Calculated properties

Calculations on Ta3O8 (space group Pmma) with r²SCAN yield a DOS at the Fermi level (SOC included) of 0.24 per eV per atom and a cohesive energy with SOC of 6.97 eV/atom.